Compound & Symmetry & Functional & Remark & Result & observed \\
\hline
monoclinic Li$_3$Co$_2$Fe$_2$O$_8$ (lithium cobalt iron oxide) & C2/m & r²SCAN+U & - & net magnetic moment μ 0.47 μ_B/atom & - \\
hexagonal strontium digallide & P6/mmm & r2SCAN meta-GGA & - & mass per unit volume 4.90 g/cc; cohesive energy (E$_{coh}$) 3.09 eV atom⁻¹; DOS at E$_F$ 0.38 per eV per atom & - \\
cubic Nd$_3$Au$_3$Bi$_4$ intermetallic & I-43d & GGA-PBE & - & mass per unit volume 11.20 g/cc; energy relative to competing phases -54 meV per atom & - \\
cubic NbVF$_6$ (niobium vanadium fluoride) & Fm-3m & r2SCAN meta-GGA & - & heat of formation -3.19 eV atom⁻¹ & - \\
tetragonal lithium aluminum disulfide & I-42d & HSEsol & - & net magnetic moment μ 0.00 μ_B/atom & - \\
rhombohedral Li$_2$TaSbO$_6$ & R3 & HSE06 hybrid DFT & - & theoretical direct gap E$_g$^dir 5.32 eV & - \\
tetragonal BaOs$_2$P$_2$ (barium osmium phosphide) & I4/mmm & GGA-PBE & - & heat of formation -0.69 eV atom⁻¹ & - \\
Zr3Ni2S2 & R-3m & r2SCAN meta-GGA & - & heat of formation -1.02 eV atom⁻¹ & - \\
CsPbCl3 & P-1 & an optimally tuned hybrid (PBE-based, with a spin-orbit correction) & - & theoretical E$_g$^dir − E$_g$ (optimally tuned hybrid) 0.21 eV & - \\
SmRh5 & P6/mmm & GGA-PBE & 4f moments left out & net magnetic moment μ 0.00 μ_B/atom & - \\
monoclinic Eu$_2$PO$_3$N & C2/m & r²SCAN+U, with Eu²⁺ and U = 5 eV & - & bottom of the unoccupied 4f states (r2SCAN+U) 11.8 eV; energy position of the topmost occupied 4f state from r²SCAN+U 1.2 eV & - \\
Cs4NiAl3O8 & P-4 & r2SCAN meta-GGA & - & volume 17.1 Å³ per atom & - \\
monoclinic NiTaO$_4$ (nickel tantalum oxide) & P2 & r2SCAN meta-GGA & - & heat of formation -2.18 eV atom⁻¹ & - \\
Rb2NiCoCl6 & P4/mmm & r²SCAN linear response, Monte Carlo & - & Néel temperature from linear-response theory 357 K & - \\
trigonal cesium antimony bromide & P-3m1 & HSE06 hybrid DFT & - & theoretical direct gap E$_g$^dir 2.50 eV & band gap 2.36 eV (trigonal) \\
trigonal GeAs$_4$Te$_7$ & P3m1 & optB86b-vdW & - & heat of formation -0.02 eV atom⁻¹ & - \\
tetragonal tetratantalum hafnium pentacarbide & I4/m & r2SCAN meta-GGA & - & heat of formation -0.78 eV atom⁻¹ & - \\
trigonal Mn$_5$Cl$_6$ (manganese chloride) & P-31m & r2SCAN meta-GGA & - & maximum atomic magnetic moment μ$_{max}$ 4.72 μ_B; net magnetization 0.16 T; energetic preference for ferromagnetism over the lowest-lying alternative ordering -115 meV per magnetic atom & - \\
ThMnSiN & P4/nmm & r2SCAN meta-GGA & - & maximum atomic magnetic moment μ$_{max}$ 3.24 μ_B; net magnetization 0.00 T; abs(P(E$_F$)) 0.0 %; energetic preference for ferromagnetism over the lowest-lying alternative ordering -52 meV per magnetic atom & - \\
NaPdSn & I-42m & r2SCAN meta-GGA & - & volume 23.9 Å³ per atom & - \\
TiNbHg8 & Pm-3m & r2SCAN meta-GGA & - & maximum atomic magnetic moment μ$_{max}$ 1.90 μ_B; net magnetization 0.23 T; abs(P(E$_F$)) 41 %; energetic preference for ferromagnetism over the lowest-lying alternative ordering 96 meV per magnetic atom & - \\
orthorhombic Cr$_2$NiB$_2$ (chromium nickel boride) & Immm & r2SCAN meta-GGA & - & mass per unit volume 6.74 g/cc; energy relative to competing phases 2 meV per atom; cohesive energy (E$_{coh}$) 5.15 eV atom⁻¹ & - \\
rhombohedral Cs$_2$K$_2$BeP$_2$ (cesium potassium beryllium phosphide) & R-3m & r²SCAN+rVV10 & - & heat of formation -0.50 eV atom⁻¹ & - \\
tetragonal GdCo$_2$B$_2$C & I4/mmm & r2SCAN meta-GGA & - & volume 10.8 Å³ per atom & - \\